{"compound": "Cr adatom on free-standing O-doped 1H-TaS2 monolayer (one upper-face S replaced by O)", "system": "adatom site after deposition from below", "method": "rev-vdW-DF2", "remark": "the spin state depends on the k-mesh", "Hirshfeld moment on Cr [Bohr magnetons]": 2.59, "spin moment of the whole cell (N↑ − N↓) [Bohr magnetons]": 2.61}